Calculated properties

The reaction SiH3(NiPr2) → SiH3* + NiPr2* (dissociative adsorption) on rutile-TiO<sub>2</sub>(110), adsorbate-free (surface supercell of 1.15 nm²) was studied in r2SCAN+rVV10 (remark: sensitive to the slab's thickness), where its Si-O internuclear distance across the new bond in the optimized product structure equals 1.64 angstrom and its N-Ti internuclear distance across the new bond in the optimized product structure equals 1.91 angstrom. The reaction O-H* + Si2Cl6 → O-Si(SiCl3)Cl2* + HCl (first ligand exchange; SiCl3 = trichlorosilyl) on hydroxylated hexagonal La2O3(0001), with 10.0 OH per nm² (1.20 nm² cell) was studied in r2SCAN+rVV10, where its Si-O internuclear distance across the new bond in the optimized product structure equals 1.56 angstrom.